Computed values

## amorphous phase of As2Se3, reaction As-Se + H2O → As-OH + H-Se of one molecule with one As-Se bond, at one 2.4 Å bond picked for a low transition state and for a low product, with the attacked As bonded to 3 Se, and the leaving Se to 2 As at an angle of 86° to the bond, in the product
r2SCAN+rVV10 results
remark: a learned potential made the glass; the molecule falls apart with next to no barrier
distance between the attacked As and the leaving Se: 3.59 angstrom
As···O separation of the attacked centre and the guest molecule's O: 1.80 angstrom
distance between the O of the molecule and the transferred H: 4.51 angstrom
d(Se_leaving–H_transferred): 1.48 angstrom